{"compound": "chalcopyrite CdSiP₂", "system": "Ga substituting for Si (GaSi), 1 in 8", "method": "r2SCAN+D3(BJ)", "energy of substitution [eV]": 0.77}
{"compound": "Sb₄Te₃", "space_group": "No. 12", "system": "P substituting for Te (PTe) (site 2 of 3), 1 in 18", "method": "r2SCAN+D3(BJ)", "energy of substitution [eV]": 0.77}
{"compound": "cubic SrTiO3", "space_group": "Pm-3m", "system": "Bi substituting for Sr, 1 in 8", "method": "PBEsol", "energy of substitution [eV]": 5.55}
{"compound": "Sn₂Ni₂Sb", "space_group": "No. 2", "system": "Bi substituting for Sb (BiSb), 1 in 6", "method": "HSE06", "energy of substitution [eV]": 0.45}
{"compound": "Ni2SiO4", "space_group": "Fd-3m", "system": "Ag substituting for Si, 1 in 4", "method": "HSE06", "remark": "doubtful: it includes the strain energy of another functional's geometry", "energy of substitution [eV]": 11.50}
{"compound": "Ta2CoSi2", "space_group": "C2/m", "system": "Ni substituting for Co, 1 in 6", "method": "r2SCAN", "energy of substitution [eV]": -0.22}
{"compound": "Rb₂Sb₂SSe₃", "space_group": "No. 1", "system": "K substituting for Rb (next to 1 S and 5 Se), 1 of 8 replaced", "method": "PBEsol", "energy of substitution [eV]": -0.02}
{"compound": "InIrY₄", "space_group": "No. 216", "system": "Ag substituting for Ir (AgIr), 1 in 4", "method": "r2SCAN", "energy of substitution [eV]": 1.77}
{"compound": "Y3Ag3Ga8", "space_group": "C2/m", "system": "La substituting for Y (17-fold site), 1 in 6", "method": "r2SCAN+SOC", "remark": "doubtful: it includes the strain energy of another functional's geometry", "energy of substitution [eV]": 0.03}
{"compound": "AgScP₂O₇", "space_group": "No. 5", "system": "Si substituting for P (SiP), 1 in 6", "method": "r2SCAN", "energy of substitution [eV]": -0.07}
{"compound": "Al₃Ga₄InP₈", "space_group": "No. 111", "system": "S substituting for P (SP) (next to 1 Al, 2 Ga and 1 In), 1 in 16", "method": "HSE06", "remark": "doubtful: it includes the strain energy of another functional's geometry", "energy of substitution [eV]": 0.69}
{"compound": "V6IrGe", "space_group": "Pm-3", "system": "Al substituting for Ge, 1 in 4", "method": "optB88-vdW", "remark": "doubtful: it includes the strain energy of another functional's geometry", "energy of substitution [eV]": 0.28}